Calculated properties

With r2SCAN+rVV10, we obtain for a surface Al atom (bonded to 6 Al, and to C of the adsorbate; 0.6 Å above the adsorbate-free surface's top heavy atom) beside reacted ZnEt2 (split into C2H5Zn (on Al) and C2H5 (on Al)) on clean Al(111) (coverage 0.91 per nm²) (remark: other products may be lower) a min. Al-Al bond distance of 2.88 Å, a longest Al-Al bond distance of 2.90 Å and a bond length between surface Al and adsorbate C of 2.02 Å.
Calculations on interstitial Y in diamond cubic Si [Fd-3m] (charge +2, spin 1/2, about C3v symmetry, nucleus: Si with 4 Si at 2.35 to 2.36 Å, 6.11 Å from the atom with the most spin, mean of 6 alike) with r2SCAN on HSE06 geometries yield a spin density integrated over the atom's Voronoi cell of 0.007 electrons.
With optB88-vdW//rev-vdW-DF2, we obtain for the reaction SiH2F2* → SiHF2* + H* on Si-terminated hexagonal MoSi2(10-11) (remark: the same calculation in rev-vdW-DF2 missed its lab check; the saddle is mainly another motion than the bond's breaking) an Ea from the adsorbed reactant of 0.33 eV and a transition-state energy referenced to the vapour-phase reactant of 0.02 eV.
With r²SCAN, we obtain for the C–C complex (C_O–C_O) in monoclinic HfO2 [P2_1/c] (charge +2, at a 3-fold site of O, C1 symmetry, atom: one of the defect's two C, with 1 C and 3 Hf as neighbours) a largest eigenvalue of the on-site force-constant matrix (all other atoms held fixed) of 82.6 eV/Å², an on-site IFC (intermediate axis, other atoms fixed) of 10.5 eV/Å² and a minimum principal value of the onsite force-constant tensor Φii (all other atoms clamped) of 5.41 eV/Å².
Calculations on the gas-phase dissociative ionization e⁻ + HfI3 → HfI2 + I⁺ + 2 e⁻ with ωB97M-V//ωB97X-D3(BJ) (remark: not checked against measurements; includes a large, rough spin-orbit shift; spin-contaminated) yield a thermodynamic threshold (T = 0 K) of 13.79 eV.
With LAK + Landauer transport, we obtain for the Σ9 (110) twist grain boundary in fcc Ir (remark: the same calculation in r2SCAN missed its lab check) an ASR (area-specific resistance) of 0.568 fΩ m², an average probability of electron reflection of 52.9 % and a Landauer conductance per unit area of 0.9321 ×10¹⁵ S/m².
Calculations on the gas-phase reaction BH2(NEt2) → BH(NEt2) + H with r2SCAN-D4//PBE0-D3(BJ) (remark: not checked against measurements) yield a bond dissociation enthalpy, ΔH_298 of 422.0 kJ mol⁻¹.
Calculations on the reaction P-O + HF → P-F + H-O of one molecule with one P-O bond in BPSG oxide with atomic ratios B/Si = 3/14 and P/Si = 2/14 (simulation cell Si28B6P4O75) (at one 1.56 Å bond picked as typical, with the attacked P bonded to 4 O, and the leaving O to 1 P and 1 Si at an angle of 151° to the bond, at the transition state) with r2SCAN+rVV10 (remark: the glass is a bond-switching model; other bonds change too; the highest of 3 saddles; the H passes by way of another atom; a higher saddle may lie on the way) yield an imaginary wavenumber ν̃‡ with the spectator glass atoms fixed of 209 cm^-1, a P···O separation of the attacked centre and the leaving atom of 2.22 Å, an internuclear distance r between the attacked phosphorus and the fluorine of the attacking molecule of 1.58 Å, a distance between the F of the molecule and the transferred H of 3.16 Å and an O(leaving)–H(transferred) distance of 1.48 Å.
With ωB97M(2)//PBE0-D3(BJ), we obtain for the gas-phase reaction AlBr3(PMe3) → AlBr3 + PMe3 (remark: this method missed its lab check) a bond dissociation enthalpy, ΔH_298 of 150.1 kJ mol⁻¹.
Calculations on a Hf atom (bonded to 6 O at 2.02 to 2.22 Å and 1 N at 2.59 Å; bonded to the added O; 2.6 Å into the monoclinic HfO2(010) from the electrode's outer plane) at interstitial O (2.1 Å into the monoclinic HfO2(010) from the electrode's outer plane) in a stack of m-phase HfO2(010) film between TiN(001) contacts with PBEsol ΔSCF on r2SCAN geometries (remark: atoms' shifts narrowly missed their lab check; one small model of the interface; the stack has a lower, rebuilt form; includes a wider rearrangement of the stack; atoms move off their sites; a final state screened by an electron from the metal, up to 1 eV under the poorly screened one; the oxide's binding energies are probably too high) yield a Hf 4f binding-energy shift from gaseous HfF4 (Fermi-level reference for the solid, vacuum-level reference for the gas) of -8.13 eV.
Calculations on the gas-phase dissociative ionization e⁻ + P(vinyl) → P⁺ + C2H3 + 2 e⁻ with ωB97M-V//ωB97X-D3(BJ) (remark: not checked against measurements) yield a thermodynamic threshold (T = 0 K) of 14.02 eV.
With HSE06 on r2SCAN+rVV10 geometries, we obtain for polar orthorhombic (Pca21) HfO2 with Ta on 3.12% of the cation sites and N on 1.56% of the anion sites (stress-free, one quasi-random Hf31TaO63N cell, uniform polarization reversal with oxygen crossing the cation planes, through Pbcm) a calculated band-gap energy (at the transition state) of 5.22 eV.
With HSE06 on r2SCAN geometries, we obtain for a Ga atom (neighbours O at 1.81, 1.85, 1.85 and 1.86 Å; nearest metal Zn at 2.69 Å; 2.07 Å from the defect) at an O vacancy (charge +2; the missing O was bonded to 3 Ga and 1 Zn; nearest metals Ga at 2.1 Å, Zn at 2.3 Å, Ga at 2.4 Å, Ga at 2.4 Å and Ga at 3.1 Å) in low-density a-InGaZnO4 (ρ = 5.53 g/cm³) (remark: such values missed their lab check; a learned potential made the glass) a ⁷¹Ga quadrupole coupling C_Q (eQV_zz/h) of -10.1 MHz and a quadrupolar asymmetry of 0.67.
Calculations on a superlattice of alternating (111) layers of perovskite SrTiO3 and LaScO3 (1 and 1 cation planes in turn, stress-free, space group Pc, pseudocubic axes a ≤ b ≤ c) with GGA-PBEsol (remark: not checked against measurements) yield an a of 3.951 Å, a b of 3.963 Å, a unit-cell edge length c of 3.963 Å, a volume per f.u. of 62.04 Å3, an average M–X–M angle between connected octahedra of 156.6 degrees and a maximum angular distortion of the unit cell from 90° of 0.4 degrees.
Calculations on hydrogen interstitial defect in amorphous In-Ga-Zn oxide of metal composition In:Ga:Zn = 3:1:2 (mean over samples) with DD-PBE0 (remark: a learned potential made the glass; the activation energy is too high, to judge by measurements) yield a percolation barrier for migration, referenced to the deepest site, charge +1 of 1.29 eV.
Calculations on Y substituting for Zr paired with an O vacancy at the 180° domain wall on (010) in polar orthorhombic (Pca2₁) ZrO2 (with the tetragonal pattern reversed and the polar layers in register, which is locally Pbca, charge +1, defect at (0, 0, 0) and (-0.25, -0.25, -0.25) of the non-polar parent's cell, 3-fold O site, one defect per 54 Å² of wall, wall moving with oxygen crossing the cation plane) with r2SCAN on r2SCAN+rVV10 geometries (remark: not checked against measurements) yield an energy barrier for moving the defect-free domain wall over the same wall area of 0.688 eV.
With PBEsol on r2SCAN geometries, we obtain for vacancy-mediated Sn diffusion in Ti5Si3 [P6_3/mcm] (on Ti's site, paired with a vacancy of Ti) (remark: not checked against measurements) a binding energy of the solute–vacancy pair (positive values mean binding) of 0.33 eV.
With RPBE on r2SCAN+rVV10 geometries, we obtain for lone zirconium adatom on suspended monolayer graphene with a single C vacancy whose 3 bordering atoms are all nitrogen substitutionals (remark: not checked against measurements; leaving the opening costs more) a through-sheet diffusion barrier from where the atom lands of 1.71 eV.
Calculations on the reaction Zr(CF3COO)3* + F* + CF3COOH(g) → Zr(CF3COO)4* + HF(g) at a top Zr atom (originally bonded to 6 F) on β-ZrF4(100) surface (1.54 nm² cell) with ωB97M-V//r2SCAN+rVV10 (remark: not checked against measurements; a state may be metastable) yield a ΔE_rxn for the ligand-uptake step of 0.35 eV.
Calculations on a-InGaZnO (In:Ga:Zn = 1:4:1) with one O atom replaced by N (mean over 3 sites with 1 In + 2 Ga around the replaced O) with HSE (remark: a learned potential made the glass; not checked against measurements, and a related check on crystals missed) yield a (−/+) level relative to the valence band maximum of 1.86 eV.
With ωB97M-V//ωB97X-D3(BJ), we obtain for the gas-phase dissociative ionization e⁻ + TiF2(NMe2) → TiF(NMe2)⁺ + F + 2 e⁻ (remark: not checked against measurements) a thermodynamic threshold (T = 0 K) of 13.03 eV.
Calculations on H2 adsorbed on AlN(0001), with NH2 on three in four of the top Al atoms and NH3 on the rest, carrying the product of N-H* + Ru(EtCp)2 → N-Ru(EtCp)* + EtCpH (1.00 nm² cell) with r2SCAN+rVV10 (remark: the polar slab has an unscreened field; the precursor's own reaction is doubtful; the reference surface relaxed to a lower form) yield a closest H···N contact, H of the molecule to N of the surface of 2.84 Å and a net Bader charge of the adsorbed molecule of 0.00 e.
Calculations on wurtzite GaN with Sc on 25% of the cation sites, with the dopants filling adjacent basal planes in turn (stress-free, Ga36Sc12N48 cell) with r2SCAN+rVV10 yield a mean Born effective charge of Sc, ⊥ c of 3.20 e, a mean c-axis Born effective charge of Sc of 3.05 e, a mean Born effective charge of Ga, ⊥ c of 2.69 e, a mean c-axis Born effective charge of Ga of 2.82 e, a mean Born effective charge of N, ⊥ c of -2.82 e and a mean c-axis Born effective charge of N of -2.88 e.
Calculations on Ga–P bond cleavage in GaCl2(H2O)-PH2 (a cluster model of GaP) by HF in aqueous solution (3 further explicit waters, etchant at 1 mol/L, a path on which the metal first binds the new group) with ωB97M-V/SMD//B3LYP-D4 (remark: this method missed its lab check; the metal has fewer neighbors than in many solids, so may react far more easily than its film; the metal may hold too few waters; ωB97M-V's barriers on metals are below measured ones) yield a maximum Gibbs energy rise from the reactants or any minimum to a later transition state at 25 °C of 45.3 kJ mol⁻¹ and a common logarithm of the transition-state theory (TST) rate per bond per second in 1 molar etchant at 25 °C of 4.9.
With B3LYP-D4/C-PCM, we obtain for the third transition state in the aqueous cleavage of the Si-N bond of Si(OH)3-NH2 (a cluster model of silicon nitride) by OH⁻ (3 further explicit waters, etchant at 1 mol/L, associative path; at this point: H transfer) a Si–N distance to the leaving group of 2.054 Å and an imaginary frequency magnitude of 818 cm^-1.
Calculations on aluminum adsorption system on bcc molybdenum (110) with one adsorbed atom per cell (112 Å² surface cell) with r2SCAN + Boltzmann transport (remark: this method missed its lab check) yield a diffusivity of surface scattering, 1 - p (0 if perfectly specular) of 0.370, a thickness-normalized surface resistivity contribution, Δρ·t per surface, thick film, current-direction average of 3.90 μΩ cm nm, a resistivity size-effect coefficient per surface, Δρ × t, thick-film limit, transport along [001] of 4.68 μΩ cm nm, a resistivity size-effect coefficient per surface, Δρ × t, thick-film limit, transport along [1-10] of 3.12 μΩ cm nm, a diffuse-scattering cross-section of a single defect of 29.7 Å² and a resistivity-thickness product increment from surface defects, per unit areal density (1 nm⁻²), referenced to the clean surface of 3.13 μΩ cm nm.
Calculations on a Zn atom (in CH3Zn; bonded to C, and to 3 Cu of the surface) of reacted ZnMe2 (split into CH3Zn (on Cu) and CH3 (on Cu)) on clean Cu(111) (coverage 1.14 per nm²) with r2SCAN on r2SCAN+rVV10 geometries (remark: other products may be lower) yield a ground-state q_Bader(Zn) of 0.51 e, a final-state Bader charge of Zn, including the core-hole charge of 0.78 e and a Bader electrons gained by the adsorbate upon core-hole creation (overestimates the charge transfer) of 0.78.
With rev-vdW-DF2//r2SCAN+rVV10, we obtain for the reaction HfCl4 → HfCl3* + Cl* at a full inhibitor layer of methanethiol (bound by MeSH → CH3S* + ½ H2; 8.1 per nm²) on clean W(110) (1.48 nm² cell) (remark: not checked against measurements; other bonds change too; the inhibitors move aside, over an unknown barrier) an apparent activation energy relative to the separated reactants of -0.66 eV and an ETS(inhibited) − ETS(uninhibited), each at its best site of 1.96 eV.
Calculations on Ba on Y's site in cubic Y2O3 [Ia-3] (on the 8a site with 6 O neighbours at a mean 2.28 Å) with DD-RSH-CAM (remark: this method missed its lab check) yield a maximum stable charge state of 1 e and a lowest value of q among the stable charge states of -1 e.
With PBE0-D3(BJ), we obtain for gaseous [BMe2Cl]2 a d(B-C), centre to ligand of 1.555 Å, a d(B-Cl), centre to ligand of 1.784 Å, an IAO atomic charge at the B centre of 0.34 e, a QTAIM charge on the central B of 2.02 e and a through-space distance between the two central atoms of 3.609 Å.
With r²SCAN, we obtain for Ni substituting for Si at the metastable form of the coincidence interface of Si-terminated NiSi2(111) with O-terminated α-quartz SiO2(0001) (substituting for Si 3.5 Å from the interface plane, one antisite atom per 0.88 nm², matched at 7:4 surface cells, rotated by 19.1°, SiO2 strained by 2.4% and 2.4%) (remark: not checked against measurements; an idealized interface, with no sites tried inside the SiO2; the partner has distorted; the clean interface may be only metastable) an impurity segregation energy with respect to a substitutional lattice site in bulk NiSi2 (negative if bound) of 1.56 eV.
With RPBE//r2SCAN+rVV10, we obtain for the ligand transfer O* + SF4 → O-SF3* + F*, which hands F to a top Mg atom (originally bonded to 5 O) on clean MgO(100) slab (1.41 nm² cell) (remark: not checked against measurements) a binding energy of the reactant on the surface before reaction (negative if bound) of -0.37 eV, a reaction energy from the separated reactants to the product of -0.09 eV and a ΔE (separated reactants → product, best site) of -0.27 eV.